Calculated properties

Compound & Symmetry & Case & Functional & Remark & Emission linewidth at 0 K for hole capture by the 0 charge state [eV] \\
\hline
monoclinic HfO$_2$ & P2$_1$/c & Mo in an interstitial position, net spin 1 μB at charge +1 and 0 μB at charge 0 & HSE06 & the spin is unsure; the host also self-traps holes; such values missed their lab check & 0.47 \\